First-principles data

At the GGA-PBE level, a neutral missing Al atom (VAl) in D03-ordered Fe3Al (32-atom supercell, Al-rich conditions) shows a formation energy of 2.5 eV.

According to MACE-MPA-0 (machine-learned potential), a neutral C vacancy in HfMoCN (P3m1) (36-atom cell, from the pure elements) (remark: doubtful: it relaxed to a cell whose proportions differ from the given one's by over 8%) has a formation energy of 0.7 eV.

According to r²SCAN, a neutral missing Mg atom (VMg) (site 2 of 2) in CdMg2ZnO4 (Pm) (32-atom supercell, elemental reference states) has a formation energy of 9.2 eV.

According to GGA-PBEsol, a neutral Ga antisite on the Al site (GaAl) in luzonite-type Al0.25Ga0.75As (64-atom supercell, elemental reference states) has a formation energy of 0.2 eV.